DFT results

compound  symmetry  theory  mean atomic volume [Å3/atom]
Nb$_{5}$Te$_{2}$Br$_{8}$  C2/m  r2SCAN+D4  25.8
TlCu$_{4}$Mg$_{7}$Al$_{4}$Se$_{16}$  P2  r2SCAN meta-GGA  24.4
Sc$_{2}$CO  R$\bar{3}$m  r2SCAN meta-GGA  12.0
BaCa(O$_{2}$)$_{2}$  Pca2$_{1}$  r2SCAN meta-GGA  14.9